Relaxed structures from a DFT study of these cases:
- an N vacancy with added 2 F near the interface of SiO2 on the polar faces of Al0.25Ga0.75N
- an N vacancy near the interface of SiO2 on the polar faces of Al0.25Ga0.75N

They can include metastable forms and reference structures, such as a clean host or a free molecule. Learned potentials proposed many of the starting structures, and made any amorphous part.

A periodic cell (Al20F2Ga59H6N74O73Si33, charge -2, net moment 1 μB), relaxed in HSE06:
267
Lattice="11.4786 0 0 -0.4415 11.4701 0 0.8757 -0.6175 24.9292" pbc="T T T"
N 2.339 8.818 0.432
N 8.517 7.153 0.496
N 4.652 11.046 0.57
N 9.441 4.135 0.658
N 6.273 4.87 0.721
N 3.33 5.692 0.693
N 0.196 6.422 0.678
N 5.449 7.917 0.67
N 7.261 1.887 0.847
N 1.071 3.369 0.825
N 10.788 9.538 0.824
N 1.918 0.401 0.852
N 10.411 1.116 0.91
N 4.169 2.668 0.924
N 7.813 10.314 0.853
Ga 8.064 5.377 1.242
Ga 1.957 7.01 1.25
Ga 10.332 7.688 1.222
Ga 4.126 9.283 1.208
Ga 6.819 0.072 1.344
Ga 3.777 0.826 1.308
Ga 11.194 4.676 1.32
Ga 7.247 8.496 1.302
Al 1.088 10.046 1.259
Al 0.631 1.635 1.448
Ga 9.05 2.373 1.392
Ga 2.826 3.946 1.404
Al 5.054 6.151 1.355
Al 9.528 10.835 1.42
Ga 5.94 3.147 1.478
N 8.082 5.416 3.212
N 5.051 6.19 3.245
N 2.019 6.986 3.221
N 10.325 7.692 3.184
N 7.205 8.456 3.235
N 4.153 9.202 3.19
N 1.151 9.958 3.169
N 6.816 0.066 3.28
N 3.771 0.826 3.263
N 0.676 1.617 3.302
N 9.022 2.38 3.323
N 2.853 3.967 3.328
N 11.218 4.663 3.255
N 9.499 10.769 3.282
N 5.949 3.177 3.38
Al 5.467 7.96 3.845
Ga 10.836 9.472 3.845
Ga 1.998 0.297 3.872
Ga 10.375 1.097 3.913
Ga 7.255 1.853 3.947
Ga 4.164 2.623 3.938
Ga 1.078 3.411 3.934
Ga 9.444 4.183 3.91
Al 6.366 4.944 3.894
Al 3.305 5.717 3.884
Ga 0.214 6.452 3.861
Ga 8.567 7.189 3.868
Al 2.431 8.732 3.861
Ga 7.713 10.252 3.885
Ga 4.616 10.993 3.906
N 5.47 7.99 5.739
N 2 0.301 5.805
N 10.379 1.081 5.833
N 9.503 4.186 5.84
N 6.383 4.931 5.771
N 3.279 5.713 5.768
N 0.248 6.417 5.814
N 8.594 7.203 5.801
N 2.465 8.707 5.767
N 10.84 9.475 5.777
N 7.691 10.279 5.821
N 4.655 10.97 5.85
N 7.246 1.814 5.865
N 4.161 2.604 5.863
N 1.048 3.411 5.852
Al 6.826 0.052 6.437
Ga 9.042 2.368 6.431
Al 11.244 4.668 6.447
Al 1.991 6.954 6.402
Ga 10.372 7.707 6.449
Ga 7.247 8.471 6.431
Al 4.197 9.219 6.437
Ga 9.501 10.745 6.424
Ga 3.762 0.791 6.499
Ga 0.679 1.587 6.464
Ga 5.94 3.153 6.471
Ga 2.833 3.922 6.456
Ga 8.132 5.428 6.493
Ga 5.058 6.196 6.455
Ga 1.122 9.988 6.453
N 6.858 0.074 8.301
N 9.045 2.361 8.334
N 11.246 4.639 8.318
N 2.002 6.937 8.276
N 4.254 9.172 8.334
N 9.525 10.726 8.345
N 3.752 0.81 8.442
N 0.715 1.534 8.388
N 5.906 3.182 8.407
N 2.865 3.872 8.374
N 8.086 5.401 8.429
N 5.115 6.168 8.402
N 10.359 7.727 8.376
N 7.238 8.436 8.361
N 1.142 10.036 8.392
Ga 10.37 1.068 8.941
Ga 7.736 10.236 8.928
Ga 7.268 1.879 8.962
Al 4.16 2.614 8.957
Ga 1.086 3.35 9.035
Ga 9.477 4.139 9.002
Ga 3.317 5.663 9.032
Ga 0.224 6.436 8.961
Al 5.54 7.911 9.005
Ga 2.447 8.707 8.966
Al 2.013 0.303 9.063
Al 6.364 4.906 9.111
Ga 8.596 7.196 9.067
Ga 10.864 9.492 9.081
Ga 4.698 10.984 9.102
N 10.307 1.09 10.836
N 4.11 2.662 10.782
N 0.249 6.458 10.848
N 7.751 10.244 10.837
N 7.279 1.883 10.886
N 9.463 4.077 10.906
N 5.548 7.891 10.897
N 2.484 8.686 10.891
N 1.951 0.326 10.957
N 1.014 3.274 10.969
N 3.264 5.686 10.956
N 8.613 7.195 10.991
N 6.359 4.884 11.063
N 10.891 9.533 11.053
Ga 6.792 0.059 11.338
Al 4.22 9.08 11.36
Al 0.557 1.494 11.539
Al 9.033 2.337 11.515
Ga 11.238 4.664 11.505
Al 1.95 6.929 11.489
Ga 9.492 10.784 11.461
Ga 3.748 0.947 11.622
Ga 5.856 3.048 11.557
Ga 2.79 3.877 11.623
Ga 8.194 5.381 11.635
Ga 7.302 8.489 11.613
Ga 10.415 7.69 11.707
Ga 5.007 6.152 11.769
Ga 1.243 10.006 11.754
F 4.603 9.58 12.868
O 6.935 0.036 13.108
O 11.641 0.915 13.142
O 5.211 2.27 13.114
F 1.894 6.976 13.136
O 9.298 2.165 13.214
H 2.776 3.795 13.153
H 10.462 7.802 13.231
O 11.271 5.059 13.258
O 8.607 5.307 13.391
O 7.509 8.977 13.361
O 1.833 9.823 13.472
O 4.907 6.261 13.606
O 8.978 11.092 13.838
Si 10.246 1.094 13.947
Si 7.371 10.466 13.946
Si 10.002 5.276 14.19
Si 5.236 2.503 14.699
Si 2.722 9.485 14.765
O 6.379 3.653 14.881
O 3.477 8.06 14.92
Si 4.123 6.591 14.984
O 3.841 10.647 14.984
O 3.745 2.927 15.183
O 10.042 6.608 15.173
O 10.082 4.088 15.289
O 2.975 5.448 15.279
O 6.602 10.469 15.387
O 10.649 1.553 15.452
O 5.682 1.249 15.613
O 1.137 3.403 15.674
Si 5.589 -0.357 15.783
Si 2.669 3.953 15.81
Si 11.062 3.041 15.989
O 7.752 5.673 16.015
O 1.772 9.548 16.082
Si 7.127 4.172 16.193
Si 8.947 6.75 16.33
O 5.083 6.603 16.367
O 8.577 8.332 16.563
O 8.133 3.061 16.795
O 10.788 9.794 16.77
O 5.968 4.325 17.321
Si 0.811 9.469 17.323
O 4.861 10.701 17.328
O 2.917 3.95 17.397
Si 9.338 9.485 17.413
O 10.639 3.085 17.579
Si 5.577 5.842 17.723
O 8.404 10.791 17.666
O 9.473 6.301 17.803
Si 9.092 3.02 18.098
O 0.873 8.004 18.062
O 1.261 10.603 18.417
O 6.905 6.362 18.573
Si 3.094 4.71 18.778
O 4.358 5.728 18.784
Si 5.284 -0.338 18.866
O 8.878 1.651 18.917
O 9.749 9.03 18.923
Si 8.356 0.134 19.001
Si 8.421 5.849 18.95
O 4.341 0.972 19.07
O 8.621 4.239 19.078
O 1.789 5.625 19.068
O 6.781 0.114 19.233
Si 1.316 7.139 19.358
O 3.321 3.496 19.822
O 4.366 9.85 19.771
Si 1.58 -0.301 19.925
O 2.56 7.91 20.038
O 2.023 1.245 20.117
Si 3.513 1.922 20.096
O 8.878 6.527 20.342
Si 9.837 9.927 20.27
O 8.544 10.876 20.313
O 11.552 6.958 20.397
O 11.094 10.933 20.396
Si 3.234 9.197 20.73
O 2.098 10.334 20.926
Si 10.135 7.183 21.108
O 9.918 8.766 21.375
O 4.368 1.921 21.471
O 5.818 -0.248 22.081
O 3.668 8.705 22.231
Si 5.26 1.167 22.562
O 10.107 6.489 22.602
O 6.162 8.627 23.146
O 5.398 4.215 23.192
O 1.621 7.291 23.228
O 6.448 1.946 23.348
O 11.503 4.28 23.255
O 2.794 4.683 23.323
O 10.25 1.907 23.355
O 8.813 4.083 23.365
O 7.413 6.237 23.396
O 1.573 0.846 23.486
O 4.693 6.614 23.529
Si 2.75 8.367 23.544
Ga 6.038 10.367 23.513
O 8.227 -0.58 23.573
O 8.707 8.312 23.624
O 10.352 10.325 23.638
O 4.143 0.648 23.697
Ga 7.048 3.713 23.706
Ga 1.232 5.556 23.657
Si 8.96 6.731 23.708
O 2.03 9.836 23.702
Si 10.245 3.449 23.774
Si 4.24 5.07 23.826
Si 6.171 7.23 23.829
Ga 11.309 0.57 23.866
Si 2.747 -0.075 24.026
Si 8.881 9.842 24.021
H 1.974 2.728 24.732
H 11.612 9.018 24.735
H 8.102 1.234 24.753
H 5.143 2.078 24.842

A periodic cell (Al20F2Ga59H6N74O73Si33, charge -2, net moment 1 μB), relaxed in HSE06:
267
Lattice="11.4786 0 0 -0.4415 11.4701 0 0.8757 -0.6175 24.9292" pbc="T T T"
N 2.307 8.831 0.425
N 8.493 7.172 0.487
N 4.626 11.052 0.568
N 9.407 4.148 0.657
N 6.245 4.882 0.719
N 3.302 5.705 0.69
N 0.166 6.434 0.678
N 5.426 7.923 0.665
N 1.882 0.402 0.85
N 7.229 1.895 0.847
N 1.038 3.378 0.825
N 10.759 9.549 0.824
N 7.784 10.316 0.837
N 10.377 1.125 0.912
N 4.136 2.68 0.926
Ga 8.033 5.393 1.242
Ga 10.3 7.698 1.226
Ga 4.098 9.288 1.205
Ga 6.792 0.077 1.343
Ga 3.746 0.834 1.302
Ga 11.161 4.686 1.32
Ga 1.927 7.02 1.25
Ga 7.219 8.504 1.303
Al 1.056 10.05 1.268
Al 0.598 1.642 1.449
Ga 9.017 2.384 1.392
Ga 2.793 3.959 1.404
Al 5.024 6.161 1.357
Al 9.494 10.843 1.42
Ga 5.91 3.159 1.479
N 8.04 5.427 3.215
N 5.012 6.199 3.248
N 1.98 6.992 3.222
N 10.281 7.698 3.188
N 7.163 8.462 3.235
N 4.114 9.207 3.186
N 1.111 9.96 3.173
N 6.78 0.071 3.278
N 3.733 0.834 3.257
N 0.635 1.623 3.301
N 8.983 2.389 3.322
N 2.813 3.977 3.327
N 11.177 4.671 3.253
N 9.456 10.773 3.282
N 5.912 3.19 3.38
Ga 10.792 9.477 3.85
Ga 1.96 0.303 3.868
Ga 10.332 1.101 3.913
Ga 7.216 1.861 3.945
Ga 4.126 2.633 3.932
Ga 1.038 3.418 3.932
Ga 9.402 4.192 3.912
Al 6.324 4.956 3.906
Al 3.268 5.725 3.891
Ga 0.173 6.458 3.863
Ga 8.521 7.199 3.88
Al 5.425 7.968 3.854
Al 2.395 8.736 3.865
Ga 7.67 10.253 3.895
Ga 4.577 10.998 3.902
N 5.415 7.998 5.749
N 1.951 0.302 5.796
N 10.326 1.079 5.832
N 1.001 3.414 5.848
N 9.454 4.191 5.842
N 6.332 4.945 5.787
N 3.238 5.718 5.775
N 0.197 6.418 5.816
N 8.533 7.212 5.816
N 2.424 8.707 5.771
N 10.786 9.474 5.783
N 7.637 10.273 5.832
N 4.608 10.978 5.842
N 7.2 1.823 5.859
N 4.117 2.614 5.853
Al 6.776 0.062 6.434
Ga 8.992 2.372 6.433
Al 1.943 6.952 6.405
Ga 1.076 9.985 6.441
Ga 9.443 10.744 6.43
Ga 3.716 0.801 6.483
Ga 0.629 1.588 6.451
Ga 5.895 3.158 6.475
Ga 2.788 3.924 6.454
Al 11.195 4.666 6.451
Ga 8.085 5.431 6.506
Ga 5.01 6.215 6.49
Ga 10.315 7.702 6.452
Ga 7.177 8.468 6.471
Al 4.154 9.234 6.459
N 6.806 0.093 8.286
N 8.998 2.36 8.335
N 11.193 4.625 8.322
N 1.944 6.924 8.275
N 3.686 0.834 8.412
N 0.657 1.527 8.373
N 5.861 3.188 8.41
N 2.811 3.867 8.37
N 8.038 5.401 8.443
N 5.055 6.196 8.45
N 10.287 7.71 8.381
N 7.136 8.428 8.412
N 4.201 9.214 8.357
N 1.089 10.021 8.377
N 9.454 10.717 8.357
Ga 10.318 1.069 8.933
Ga 7.64 10.239 8.931
Al 1.962 0.297 9.015
Ga 7.225 1.877 8.982
Al 4.113 2.62 8.953
Ga 1.038 3.335 9.033
Ga 9.423 4.131 9.02
Ga 3.258 5.649 9.04
Ga 0.163 6.423 8.957
Ga 2.418 8.698 8.953
Ga 10.81 9.472 9.039
Al 6.315 4.912 9.116
Ga 8.513 7.2 9.095
Al 5.415 7.954 9.132
Ga 4.645 11.043 9.137
N 10.277 1.061 10.835
N 4.08 2.649 10.78
N 0.156 6.414 10.848
N 7.641 10.232 10.837
N 1.921 0.281 10.904
N 7.264 1.888 10.898
N 9.414 4.05 10.928
N 2.367 8.601 10.85
N 0.971 3.226 10.968
N 3.195 5.631 10.964
N 8.509 7.204 11.026
N 10.823 9.5 11.024
N 6.324 4.879 11.061
N 5.338 7.922 11.068
Ga 9.411 10.749 11.332
Ga 6.711 0.074 11.427
Ga 3.773 0.871 11.518
Al 0.536 1.44 11.535
Ga 5.833 3.04 11.54
Ga 11.188 4.61 11.509
Al 1.855 6.849 11.466
Al 9.009 2.3 11.564
Ga 2.749 3.818 11.633
Ga 1.19 9.965 11.595
Ga 8.152 5.369 11.657
Ga 10.327 7.667 11.701
Ga 7.165 8.508 11.678
Ga 4.952 6.104 11.76
Al 3.872 8.947 11.887
F 4.965 9.998 12.61
O 7.246 0.209 13.139
O 11.713 0.802 13.139
O 5.29 2.282 13.128
F 1.998 6.978 13.118
O 9.443 2.139 13.235
H 2.732 3.75 13.164
H 10.484 7.801 13.219
O 2.461 9.595 13.167
O 11.313 5.048 13.253
O 8.647 5.295 13.401
O 7.573 9.054 13.379
O 4.981 6.178 13.617
Si 10.354 1.052 14.001
Si 7.504 10.537 14.009
O 9.092 11.082 14.114
Si 10.046 5.263 14.191
Si 5.305 2.521 14.699
Si 2.919 9.429 14.744
O 6.452 3.659 14.918
O 3.726 8.053 14.914
Si 4.264 6.529 15.015
O 3.935 10.643 15.012
O 3.814 2.96 15.17
O 10.101 6.602 15.166
O 10.14 4.089 15.305
O 3.045 5.484 15.326
O 6.654 10.491 15.409
O 10.818 1.575 15.469
O 5.721 1.272 15.641
O 1.214 3.47 15.699
Si 5.672 -0.326 15.825
Si 2.752 3.974 15.827
O 1.742 9.466 15.852
Si 11.151 3.07 16.005
O 7.833 5.648 16.047
Si 7.215 4.144 16.23
Si 9.019 6.74 16.333
O 5.207 6.55 16.392
O 8.632 8.321 16.544
O 10.856 9.772 16.746
O 8.226 3.029 16.816
Si 0.896 9.437 17.214
O 3.039 3.935 17.406
O 6.077 4.29 17.383
Si 9.401 9.471 17.388
O 4.92 10.714 17.357
O 10.732 3.104 17.596
O 8.497 10.795 17.66
Si 5.684 5.809 17.766
O 9.562 6.306 17.806
O 0.986 7.996 17.994
Si 9.191 3.014 18.116
O 1.426 10.582 18.265
O 7 6.356 18.603
Si 3.18 4.71 18.782
O 4.449 5.723 18.809
Si 5.379 -0.336 18.9
O 8.986 1.644 18.938
O 9.789 8.979 18.891
Si 8.458 0.129 19.005
O 1.869 5.628 19.028
Si 8.522 5.849 18.962
O 4.458 0.987 19.106
O 8.719 4.239 19.089
O 6.884 0.103 19.24
Si 1.396 7.14 19.319
Si 1.676 -0.313 19.776
O 3.383 3.506 19.835
O 4.461 9.842 19.789
O 2.079 1.242 19.979
O 2.636 7.913 20
Si 3.562 1.926 20.082
Si 9.93 9.9 20.215
O 11.183 10.912 20.203
O 8.971 6.533 20.35
O 8.642 10.853 20.309
O 11.634 6.953 20.362
Si 3.292 9.201 20.713
O 2.155 10.346 20.829
Si 10.231 7.187 21.111
O 10.059 8.779 21.354
O 4.325 1.917 21.505
O 5.8 -0.237 22.085
O 3.66 8.718 22.232
Si 5.238 1.169 22.582
O 10.15 6.51 22.614
O 6.157 8.637 23.144
O 5.378 4.225 23.19
O 1.604 7.299 23.213
O 11.488 4.279 23.259
O 2.774 4.7 23.317
O 10.223 1.918 23.353
O 6.425 1.954 23.36
O 8.792 4.096 23.353
O 7.415 6.259 23.384
O 1.553 0.864 23.485
O 4.684 6.623 23.522
Si 2.723 8.383 23.536
Ga 6.02 10.374 23.518
O 8.207 -0.564 23.566
O 8.718 8.335 23.571
O 10.335 10.348 23.629
O 4.125 0.641 23.715
Ga 7.029 3.725 23.707
Ga 1.209 5.566 23.659
Si 8.964 6.755 23.69
O 1.998 9.851 23.67
Si 10.22 3.46 23.773
Si 4.221 5.083 23.823
Si 6.161 7.237 23.823
Ga 11.288 0.59 23.871
Si 2.718 -0.068 24.026
Si 8.864 9.858 24.006
H 1.94 2.735 24.732
H 11.584 9.028 24.735
H 8.068 1.242 24.754
H 5.113 2.096 24.845

A periodic cell (Al20F2Ga59H6N74O73Si33, charge -3), relaxed in HSE06:
267
Lattice="11.4786 0 0 -0.4415 11.4701 0 0.8757 -0.6175 24.9292" pbc="T T T"
N 2.341 8.818 0.418
N 8.52 7.153 0.487
N 9.444 4.136 0.642
N 4.656 11.046 0.555
N 6.277 4.87 0.706
N 3.335 5.692 0.676
N 0.199 6.421 0.664
N 5.452 7.916 0.655
N 1.919 0.401 0.839
N 7.264 1.887 0.832
N 1.075 3.369 0.812
N 10.791 9.537 0.811
N 7.816 10.316 0.841
N 10.415 1.117 0.897
N 4.172 2.667 0.908
Ga 8.067 5.376 1.236
Ga 1.961 7.008 1.241
Ga 10.336 7.686 1.216
Ga 4.13 9.282 1.199
Ga 6.821 0.073 1.336
Ga 3.78 0.826 1.299
Ga 11.198 4.675 1.311
Al 5.057 6.15 1.345
Ga 7.25 8.497 1.294
Al 1.09 10.045 1.251
Al 0.635 1.635 1.442
Ga 9.053 2.374 1.383
Ga 2.831 3.946 1.396
Al 9.532 10.835 1.41
Ga 5.942 3.147 1.469
N 3.775 0.823 3.247
N 11.221 4.66 3.24
N 8.084 5.412 3.2
N 5.054 6.185 3.231
N 2.023 6.98 3.206
N 10.329 7.687 3.172
N 7.209 8.451 3.22
N 4.157 9.197 3.173
N 1.155 9.953 3.154
N 6.819 0.063 3.265
N 0.68 1.615 3.29
N 9.026 2.378 3.309
N 2.858 3.964 3.314
N 9.505 10.766 3.267
N 5.95 3.175 3.365
Al 5.471 7.955 3.836
Ga 10.84 9.468 3.839
Ga 2.004 0.294 3.867
Ga 10.378 1.094 3.907
Ga 7.258 1.852 3.939
Ga 4.167 2.618 3.937
Ga 1.083 3.409 3.93
Ga 9.448 4.18 3.905
Al 6.368 4.939 3.893
Al 3.309 5.712 3.882
Ga 0.219 6.447 3.858
Ga 8.57 7.184 3.863
Al 2.435 8.726 3.851
Ga 7.718 10.248 3.876
Ga 4.619 10.99 3.899
N 5.476 7.98 5.72
N 2.47 8.694 5.746
N 2.006 0.294 5.79
N 10.381 1.076 5.819
N 7.248 1.811 5.848
N 1.053 3.409 5.839
N 9.508 4.181 5.829
N 6.386 4.922 5.764
N 3.284 5.704 5.761
N 0.254 6.408 5.804
N 8.598 7.194 5.789
N 10.844 9.465 5.764
N 7.698 10.27 5.803
N 4.66 10.963 5.831
N 4.162 2.594 5.853
Al 6.833 0.046 6.421
Ga 9.042 2.364 6.426
Al 1.999 6.946 6.405
Ga 10.376 7.696 6.445
Ga 7.25 8.462 6.426
Al 4.203 9.209 6.426
Ga 1.132 9.978 6.444
Ga 9.507 10.738 6.419
Ga 3.767 0.779 6.512
Ga 0.686 1.582 6.454
Ga 5.937 3.143 6.48
Ga 2.839 3.91 6.467
Al 11.249 4.66 6.451
Ga 8.134 5.419 6.494
Ga 5.061 6.19 6.46
N 6.879 0.068 8.267
N 9.045 2.359 8.322
N 11.248 4.628 8.318
N 2.009 6.925 8.273
N 7.242 8.425 8.349
N 4.261 9.153 8.302
N 9.536 10.717 8.335
N 3.76 0.784 8.442
N 0.718 1.532 8.363
N 5.904 3.169 8.406
N 2.868 3.855 8.377
N 8.088 5.391 8.424
N 5.119 6.161 8.399
N 10.362 7.707 8.364
N 1.154 10.016 8.367
Ga 10.379 1.072 8.924
Ga 7.736 10.228 8.915
Ga 7.268 1.864 8.961
Al 4.155 2.583 9.001
Ga 1.09 3.333 9.048
Ga 9.478 4.131 9.013
Ga 3.323 5.646 9.045
Ga 0.234 6.423 8.966
Al 5.537 7.911 9.013
Ga 2.467 8.701 8.971
Al 2.006 0.29 9.077
Al 6.362 4.897 9.116
Ga 8.597 7.186 9.069
Ga 10.886 9.472 9.058
Ga 4.727 10.955 9.108
N 10.278 1.097 10.813
N 4.1 2.629 10.808
N 7.764 10.23 10.821
N 1.84 0.294 10.911
N 7.262 1.86 10.877
N 9.456 4.066 10.917
N 0.261 6.447 10.851
N 5.546 7.913 10.899
N 2.509 8.692 10.89
N 1.002 3.255 10.977
N 3.269 5.675 10.961
N 8.613 7.182 10.988
N 10.891 9.49 11.021
N 6.359 4.892 11.057
Ga 6.757 0.025 11.314
Ga 9.519 10.768 11.337
Al 4.238 9.161 11.398
Al 0.533 1.459 11.538
Al 9.005 2.318 11.521
Ga 5.832 3.043 11.534
Ga 11.245 4.651 11.513
Al 1.971 6.931 11.492
Ga 2.808 3.828 11.627
Ga 8.186 5.373 11.64
Ga 7.306 8.487 11.618
Ga 10.416 7.677 11.697
Ga 1.251 10.02 11.731
Ga 3.791 0.795 11.843
Ga 5.003 6.172 11.771
F 4.606 9.327 12.991
O 6.906 -0.031 13.087
O 11.563 0.858 13.133
F 1.917 6.945 13.142
O 9.26 2.143 13.222
O 5.302 2.376 13.151
H 2.735 3.818 13.161
H 10.467 7.783 13.222
O 11.255 5.055 13.267
O 8.594 5.317 13.406
O 7.549 8.967 13.365
O 1.788 9.755 13.469
O 4.902 6.277 13.62
Si 10.195 1.073 13.98
Si 7.355 10.447 13.971
O 8.906 11.112 14.04
Si 9.99 5.29 14.197
Si 5.257 2.536 14.721
Si 2.7 9.473 14.754
O 6.369 3.698 14.97
Si 4.121 6.596 14.998
O 3.437 8.048 15.003
O 3.8 10.654 14.969
O 3.752 2.922 15.21
O 10.033 6.628 15.181
O 10.08 4.12 15.319
O 2.983 5.447 15.3
O 6.538 10.423 15.39
O 10.656 1.586 15.459
O 5.686 1.248 15.603
O 1.142 3.421 15.7
Si 5.55 -0.356 15.763
Si 2.68 3.955 15.823
Si 11.064 3.063 15.999
O 7.759 5.692 16.07
O 1.752 9.586 16.08
Si 7.136 4.193 16.262
Si 8.953 6.777 16.346
O 5.092 6.594 16.387
O 8.572 8.358 16.573
O 8.145 3.07 16.833
O 10.777 9.832 16.783
Si 0.801 9.501 17.32
O 4.815 10.727 17.321
O 2.933 3.959 17.415
O 6.001 4.343 17.416
Si 9.326 9.519 17.413
O 10.653 3.101 17.599
O 8.393 10.826 17.672
Si 5.583 5.867 17.757
O 9.485 6.345 17.826
Si 9.112 3.042 18.126
O 0.862 8.035 18.063
O 1.253 10.628 18.425
O 6.909 6.405 18.608
Si 3.095 4.734 18.787
O 4.356 5.757 18.813
Si 5.266 -0.306 18.851
O 9.733 9.059 18.926
Si 8.345 0.163 19.007
O 8.886 1.676 18.955
Si 8.427 5.883 18.964
O 4.329 1.009 19.068
O 8.642 4.273 19.096
O 1.786 5.651 19.062
O 6.766 0.147 19.217
Si 1.314 7.165 19.35
O 3.309 3.527 19.846
O 4.354 9.888 19.772
Si 1.568 -0.276 19.93
O 2.558 7.938 20.031
O 2.014 1.269 20.127
Si 3.503 1.949 20.1
Si 9.825 9.953 20.271
O 8.524 10.892 20.32
O 11.52 -0.505 20.399
O 8.881 6.555 20.361
O 11.557 6.983 20.398
Si 3.227 9.225 20.726
O 2.084 10.354 20.932
Si 10.144 7.209 21.113
O 9.926 8.793 21.377
O 4.363 1.931 21.474
O 5.825 -0.242 22.07
O 3.667 8.723 22.223
Si 5.262 1.168 22.553
O 10.124 6.507 22.605
O 6.165 8.629 23.13
O 5.404 4.22 23.176
O 11.506 4.282 23.237
O 1.628 7.29 23.211
O 6.45 1.949 23.338
O 10.257 1.909 23.338
O 8.817 4.082 23.346
O 2.799 4.685 23.307
O 7.42 6.24 23.383
O 1.577 0.847 23.471
O 4.698 6.616 23.512
Si 2.751 8.37 23.535
Ga 6.041 10.369 23.503
O 8.231 -0.579 23.556
Ga 1.236 5.557 23.646
O 8.706 8.316 23.613
O 10.355 10.328 23.629
O 4.146 0.64 23.685
Ga 7.053 3.716 23.697
Si 8.965 6.736 23.702
O 2.021 9.835 23.694
Si 10.249 3.451 23.761
Si 4.245 5.072 23.812
Si 6.175 7.232 23.815
Ga 11.314 0.573 23.858
Si 2.747 -0.076 24.016
Si 8.884 9.845 24.012
H 8.105 1.234 24.739
H 1.979 2.726 24.719
H 11.616 9.014 24.723
H 5.147 2.078 24.827
